- pristine TiN(100), reaction Mo(cht)(CO)3 → C10H7MoO3* + H* (by C-H scission, on the surface's metal atoms; Mo(cht)(CO)3 = tricarbonyl(cycloheptatriene)molybdenum) at a full inhibitor layer of 3-hexyne (bound by hexyne → C6H9* + ½ H2; 2.8 per nm²), less one molecule per cell,, slab cell with a surface area of 1.78 nm²: rev-vdW-DF2//r²SCAN+rVV10 (remark: not checked against measurements; other bonds change too) final-state energy with products adsorbed, relative to reactants at infinite separation 0.31 eV